With B2GP-PLYP-D3(BJ)//ωB97X-D3(BJ), we obtain for the reaction ZrF4(C2H4)(g) + e⁻ → ZrF4⁻(g) + C2H4(g) (remark: not checked against measurements) a thermodynamic threshold energy at 0 K of -0.20 eV.

With B2GP-PLYP-D3(BJ)//ωB97X-D3(BJ), we obtain for the appearance of Cl⁺ from gaseous AlCl3(CO) under electron impact (co-products: AlCl2(CO) + 2 e⁻) (remark: not checked against measurements) a thermodynamic threshold energy at 0 K of 17.92 eV.

With r2SCAN-D4//ωB97X-D3(BJ), we obtain for the gas-phase dissociative electron attachment e⁻ + GeMe2(OMe) → GeMe2 + OCH3⁻ (remark: not checked against measurements; a structure keeps a stray imaginary mode) a thermodynamic threshold energy at 0 K of 1.30 eV.

Calculations on dissociative electron ionisation of isolated Bi(SiH3) (products: Bi⁺, SiH3, 2 e⁻) with B2GP-PLYP-D3(BJ)//ωB97X-D3(BJ) (remark: not checked against measurements; an atom's spin-orbit lowering may be too small) yield a thermodynamic threshold energy at 0 K of 9.24 eV.

With CCSD(T)//ωB97X-D3(BJ), we obtain for the appearance of O⁺ from gaseous SnO(OH) under electron impact (co-products: Sn(OH) + 2 e⁻) (remark: not checked against measurements) a thermodynamic threshold energy at 0 K of 17.00 eV.

Calculations on the gas-phase dissociative ionization e⁻ + Ti(OMe)3 → Ti(OMe)2 + OCH3⁺ (rearranged) + 2 e⁻ with B2GP-PLYP-D3(BJ)//ωB97X-D3(BJ) (remark: not checked against measurements) yield a thermodynamic threshold energy at 0 K of 11.82 eV.

Calculations on the gas-phase dissociative electron attachment e⁻ + CH2=CMeCOOMe → CH3C(CH2)CO⁻ + OCH3 (parent molecule: methyl methacrylate) with r2SCAN-D4//ωB97X-D3(BJ) (remark: not checked against measurements; a ground state's spin is unsure) yield a thermodynamic threshold energy at 0 K of 3.66 eV.

Calculations on the gas-phase dissociative ionization e⁻ + GeCl3(OPh) → GeCl3 + OPh⁺ + 2 e⁻ with r2SCAN-D4//ωB97X-D3(BJ) (remark: not checked against measurements) yield a thermodynamic threshold energy at 0 K of 11.35 eV.